{"compound": "rubidium hexafluorohafnate", "space_group": "P-3m1, trigonal", "system": "(11-20) surface plane, thickness t = 12.2 Å", "method": "OFR2", "calculated smallest direct gap [eV]": 6.416}
{"compound": "potassium hydrosulfide", "space_group": "Cmcm, orthorhombic", "system": "(100) surface plane, thickness t = 7.0 Å", "method": "HSE06", "calculated band gap [eV]": 4.0}
{"compound": "GaIn7Te4Se4", "space_group": "Pm, monoclinic", "method": "HSE06+D3(BJ)", "bulk modulus [GPa]": 31}
{"compound": "Pb4SeTe3", "space_group": "Cmmm, orthorhombic", "method": "MS2", "remark": "doubtful: it includes the strain energy of another functional's geometry", "energy of formation [eV per atom]": -0.4}
{"compound": "Cu21Ir2Ag", "space_group": "P2/m, monoclinic", "method": "GFN1-xTB (tight binding)", "remark": "doubtful: it includes the strain energy of another functional's geometry", "energy of mixing from AgCu7 and IrCu7 in the Pmmm structure [meV/atom]": -15.90}
{"compound": "Y5As3", "space_group": "P-31m", "method": "AM05", "density of states within about 0.4 eV of the Fermi level [states/eV per atom]": 0.727}
{"compound": "BiMnS2Br", "space_group": "C2/m, monoclinic", "system": "(100) surface plane, thickness t = 18.7 Å", "method": "HISS", "remark": "not the ground state", "electron affinity [eV]": 3.7}
{"compound": "Ga2Ti6O", "space_group": "Fm-3m, cubic", "system": "V_Ga[0] defect, calculated in a cell of 36 atoms", "method": "r2SCAN", "mean outward shift of the defect site's first shell of neighbours [Å]": 0.043, "largest shift of a host atom [Å]": 0.056}
{"compound": "GaAl6As6Sb", "space_group": "Cm", "system": "neutral H interstitial, 42-atom cell, from the pure elements", "method": "PET-OMat-S+D3(BJ) (machine-learned potential)", "defect formation energy [eV]": 1.1}
{"compound": "Li6PO5Cl", "space_group": "F-43m, cubic", "method": "PBEsol+D3", "calculated widest gap near the Fermi level [eV]": 5.479, "calculated gap between filled and empty levels [eV]": 5.479}
{"compound": "MoWNb2", "space_group": "P4/mmm, tetragonal", "method": "PET-OMat-S (machine-learned potential)", "elastic constant C44 [GPa]": 41.44, "Poisson's ratio (Hill average)": 0.382, "longitudinal speed of sound in a polycrystal [km/s]": 5.097, "transverse speed of sound in a polycrystal [km/s]": 2.230, "elastic Debye temperature [K]": 291.4}
{"compound": "VTa8", "space_group": "I4/mmm, tetragonal", "method": "HSE06", "calculated band gap [eV]": 0.0}
{"compound": "LaAg4Zn", "space_group": "F-43m", "system": "Ni substituting for Ag, 1 in 16", "method": "PBEsol", "substitution energy [eV]": 0.2}
{"compound": "IrRuMgGe", "space_group": "F-43m, cubic", "method": "PBEsol+DMFT", "largest lasting moment of a d shell in the paramagnet [μB]": 0.078, "largest instantaneous moment of a d shell [μB]": 1.364}
{"compound": "Ge7Si6C3", "space_group": "R3m, rhombohedral", "system": "As_Ge defect (site 1 of 7), 4.76% As doping", "method": "PBEsol", "lattice constant a [Å]": 3.619, "lattice constant c [Å]": 73.18, "mean distance from the doped site to its 4 nearest neighbours [Å]": 2.363, "change in volume per atom [%]": 0.084}
{"compound": "Cs2Ca2PSb", "space_group": "P4mm", "method": "r2SCAN", "volume [Å³ per atom]": 39}
{"compound": "Zr5Ge4", "space_group": "P6_3/mcm, hexagonal", "system": "Ta_Zr defect (7-fold site), 1 in every 20 substituted", "method": "vdW-DF3-opt2", "remark": "doubtful: it includes the strain energy of another functional's geometry", "substitution energy [eV]": 1.1}
{"compound": "GaAl3As3Sb", "space_group": "P3m1", "method": "MACE-MPA-0 (machine-learned potential)", "elastic constant C44 [GPa]": 26.12, "Poisson's ratio (Hill average)": 0.307, "Vickers hardness (empirical estimate) [GPa]": 4.559, "longitudinal speed of sound in a polycrystal [km/s]": 5.116, "transverse speed of sound in a polycrystal [km/s]": 2.701, "elastic Debye temperature [K]": 307.7}
{"compound": "Ga13C2", "space_group": "R-3m, rhombohedral", "method": "HSE06", "volume [Å³ per atom]": 20}
{"compound": "AuK2Sb", "space_group": "Cmcm, orthorhombic", "system": "K_i[0] defect, 32-atom supercell, elemental reference states", "method": "r2SCAN+D3(BJ)-ATM", "remark": "doubtful: it includes the strain energy of another functional's geometry", "defect formation energy [eV]": 1.1}
{"compound": "AuPtW", "space_group": "P4/nmm, tetragonal", "system": "(100) surface plane, thickness t = 5.5 Å", "method": "r2SCAN+SOC", "calculated band gap [eV]": 0.0}
{"compound": "AlIn3Sb4", "space_group": "R3m, rhombohedral", "system": "Cd_In defect (site 3 of 3), 8.33% Cd doping", "method": "r2SCAN", "lattice constant a [Å]": 4.552, "lattice constant c [Å]": 44.92, "mean distance from the doped site to its 4 nearest neighbours [Å]": 2.786, "change in volume per atom [%]": -0.354}
{"compound": "La2SrBaN2Se2", "space_group": "Pc, monoclinic", "method": "sX-LDA", "calculated band gap [eV]": 1.8}
{"compound": "LaBa8", "space_group": "I4/mmm, tetragonal", "system": "(100) surface plane, thickness t = 12.6 Å", "method": "r2SCAN+SOC", "calculated band gap [eV]": 0.0}